DFT results

With r²SCAN, we obtain for alpha-Mg (under uniaxial strain of -2.4% in the [112̄0] direction) a λep of 0.224 and an electronic mean free path at T = 300 K of 27.29 nm. Experiment gives unstrained Mg (P63/mmc) an electron–phonon coupling constant of 0.35.